First-principles data

According to optB86b-vdW, the K-Rb-Hg compound KRbHg7 (P3m1) has an electronic density of states near the Fermi level (within about 0.4 eV) of 0.352 states/eV per atom and a ΔE$_{mix}$ vs. P-3m1 Rb$_{2}$Hg$_{7}$ and P-3m1 K$_{2}$Hg$_{7}$ of 1.127 meV/atom.
According to GGA-PBE, YGa3 (P63/mmc) has an electronic density of states near the Fermi level (within about 0.4 eV) of 0.275 states/eV per atom.
According to GGA-PBEsol, LiPt$_{2}$Sn (P6$_{3}$/mmc, hexagonal) has an electronic density of states near the Fermi level (within about 0.4 eV) of 0.437 states/eV per atom.
According to r2SCAN+D3(BJ)-ATM, Cl substituting for S (next to 2 Ta and 1 W) in TaW2MoS8 (Pmm2) (1 in 16) has an electronic density of states near the Fermi level (within about 0.4 eV) of 0.124 states/eV per atom.
At the LDA level, neutral H at an interstitial site in NW (P3m1, trigonal) (36 atoms per supercell) shows an electronic density of states near the Fermi level (within about 0.4 eV) of 0.606 states/eV per atom.
At the optB86b-vdW level, a Mo-on-Ta substitution in C$_{2}$TaV (R-3m, rhombohedral) (1 in every 7 substituted) shows an electronic density of states near the Fermi level (within about 0.4 eV) of 0.422 states/eV per atom.
At the LDA level, Ge$_{2}$PbSi (P-4m2, tetragonal) shows an electronic density of states near the Fermi level (within about 0.4 eV) of 0.138 states/eV per atom.
According to WC, C$_{2}$NbTa (P-3m1, trigonal) has an electronic density of states near the Fermi level (within about 0.4 eV) of 0.338 states/eV per atom.
At the r²SCAN level, neutral H at an interstitial site in rutile-type IrO$_{2}$ (24 atoms per supercell) shows an electronic density of states near the Fermi level (within about 0.4 eV) of 0.431 states/eV per atom.
According to LDA, GeSi$_{3}$W$_{2}$ (Fdd2, orthorhombic) has an electronic density of states near the Fermi level (within about 0.4 eV) of 0.158 states/eV per atom.
At the GGA-PBEsol level, a neutral N vacancy (site 1 of 2) in In4N2PSb (P1) (32-atom cell) shows an electronic density of states near the Fermi level (within about 0.4 eV) of 0.192 states/eV per atom.
According to vdW-DF-cx, neutral O at an interstitial site in C$_{5}$Ta$_{4}$Zr (I4/m, tetragonal) (30 atoms per supercell) has an electronic density of states near the Fermi level (within about 0.4 eV) of 0.279 states/eV per atom.